formula & space group & case & functional & remark & result \\
\hline
rhodium (111) surface with adsorbed NH & - & 1.01 nm² cell & rev-vdW-DF2 & - & φ (coverage 7.9 nm⁻²) 2.96 eV; average Bader charge per adsorbate at a coverage of 7.9 nm⁻² -0.53 e; φ (coverage 9.9 nm⁻²) 2.69 eV; average Bader charge per adsorbate at a coverage of 9.9 nm⁻² -0.53 e; φ (coverage 13.9 nm⁻²) 2.01 eV; average Bader charge per adsorbate at a coverage of 13.9 nm⁻² -0.53 e \\
an adlayer of NH on Si-terminated IrSi(011) (axes b < a < c) & - & 1.57 nm² cell & rev-vdW-DF2 & the surface itself rearranges; at best metastable in rev-vdW-DF2; the thin slab's top layer has slid & φ (coverage 17.8 nm⁻²) 5.22 eV; average Bader charge per adsorbate at a coverage of 17.8 nm⁻² -1.12 e \\
Mo & Im$\bar{3}$m & unsupported nanowire of diameter 0.79 nm with its axis along [110], made, 14 atoms per repeat & RPBE on rescaled r²SCAN geometries & this method missed its lab check on elements' work functions & work function 3.61 eV \\
CoSi$_2$(110) slab with Co/Si termination and a NO adsorbate layer & - & 1.21 nm² cell & rev-vdW-DF2 & the surface itself rearranges & φ (coverage 10.7 nm⁻²) 5.92 eV; average Bader charge per adsorbate at a coverage of 10.7 nm⁻² -0.86 e; φ (coverage 11.5 nm⁻²) 5.90 eV; average Bader charge per adsorbate at a coverage of 11.5 nm⁻² -0.85 e \\
pseudomorphic Hf film on Nb(100) & - & 3 monolayers & r²SCAN+rVV10 & - & work function Φ 4.12 eV; d$_{min}$ between first-ML atoms and substrate Nb 2.95 Å; absolute Hirshfeld spin moment per atom of the top layer 0.45 μ_B; d-band centre of the outermost atomic layer, referenced to the Fermi energy 1.72 eV \\
CuAl$_2$ & I4/mcm & free-standing (110) slab, 0.99 nm thick,, 9 atomic layers, both faces Al-terminated and cut 1.35 Å above the next Al layer, with 4.9 H atoms/nm² adsorbed in an ordered layer on the top face & RPBE on rescaled r²SCAN geometries & this method missed its lab check on elements' work functions & electron work function W, mean of the top and bottom sides 4.24 eV \\
WC & P$\bar{6}$m2 & unsupported nanowire of diameter 0.97 nm with its axis along [10$\bar{1}$0], made, 36 atoms per repeat, as W18C18 & PBEsol on rescaled r²SCAN geometries & this method missed its lab check on elements' work functions & work function 4.42 eV \\
pseudomorphic Mo on Os(0001) & - & 2 monolayers & r²SCAN+rVV10 & - & work function Φ 5.11 eV; d$_{min}$ between first-ML atoms and substrate Os 2.73 Å; Bader charge per atom in the first layer 0.33 e; absolute Hirshfeld spin moment per atom of the top layer 0.00 μ_B; d-band centre of the outermost atomic layer, referenced to the Fermi energy 0.05 eV \\